Simulation summary

1. Y3TaO7 (space group Cmcm): r²SCAN (remark: doubtful) CBM effective mass 1.46 m_e
2. HfTa4C4P (space group I4/mmm): MACE-MPA-0 (machine-learned potential) average volume per atom 12.2 Å³/atom